{"compound": "InGaZnO4 in a low-density amorphous state at 5.53 g/cm³", "system": "O atom (neighbours Zn at 1.88 Å (which has 2 O), Zn at 1.89 Å (4 O), In at 2.14 Å (5 O); 3.3 Å from the defect) at an O vacancy (charge 0; the missing O was bonded to 2 In, 1 Ga and 1 Zn; nearest metals Zn at 1.5 Å, Ga at 1.6 Å, In at 2.3 Å, In at 2.6 Å and Zn at 3.8 Å), spectrum broadened by 1 eV, photon energies calibrated using the experimental ZnO peak", "method": "r2SCAN with a full core hole", "remark": "such values missed their lab check; a learned potential made the glass", "onset of the O K-edge absorption (where the cross-section reaches 0.25 Mb) [eV]": 531.36, "centroid of the O K-edge absorption (over 528 to 548 eV) [eV]": 538.70, "peak energy of the O K-edge absorption (1st of 3 peaks) [eV]": 533.1, "peak energy of the O K-edge absorption (2nd of 3 peaks) [eV]": 536.3, "peak energy of the O K-edge absorption (3rd of 3 peaks) [eV]": 544.6}